Task: estimate the DFT (r2SCAN) result for the N–N interstitial–interstitial complex in Co [#225] (supercell of 108 sites, pair distance 3.66 Å, 1 shared host neighbour, each N with 6 neighbouring Co).
Answer: magnetic moment of N 0.00 μB